| Compound | Case | Theory | Remark | Relative energy with respect to AbBcA BcAaB stacking [meV per unit cell] | Interlayer spacing d (between the facing atomic planes) [Å] |
|---|---|---|---|---|---|
| bilayer of α-In2Se3-type Al2Se3 (fourfold side up) on α-In2Se3-type Al2Se3 (fourfold side down) in AbBcA CaBbC stacking | site order: bottom to top, uppercase = anion | rev-vdW-DF2 | not checked against measurements; sensitive to the choice of valence shells | 10.58 | 3.268 |